Computed values

- Mg5Te4S [I-4m2]: perturbation theory (r2SCAN) optical dielectric constant (AMSET input) 4.8
- Dy3Ni7Be2 [R-3m]: r²SCAN phonon-limited electrical resistivity at 300 K in the lowest-resistivity direction 14.63 micro-ohm cm